Simulation summary

r2SCAN+rVV10 gives MgCa₃Br₆Cl₂ in No. 12 a Bader partial charge averaged over Ca sites of 1.58 e, a Bader partial charge averaged over Mg sites of 1.72 e, a Bader partial charge averaged over Br sites of -0.81 e and a Bader partial charge averaged over Cl sites of -0.82 e.